amorphous SiO2 with 4.1 OH per 100 Å² of surface, reaction O-[C3H9Si]* + HfCp2Me2 → O-Hf(C5H5)2Me* + [C3H9Si]Me (HfCp2Me2 = bis(cyclopentadienyl)dimethylhafnium) at a full inhibitor layer of (dimethylamino)trimethylsilane (bound by SiMe3(NMe2) + H* → SiC3H9* + C2H7N; 2.8 per nm²), less one molecule per cell,, 1.45 nm² cell, gas at 10 Pa by transition-state theory on ωB97M-V//r2SCAN+rVV10 (remark: not checked against measurements; an unconfirmed saddle; one patch of a glass that a learned potential made; the slab has a lower form; with estimated vibrations) => log10 of the rate constant from the adsorbed state in s⁻¹ at 250 °C -9.1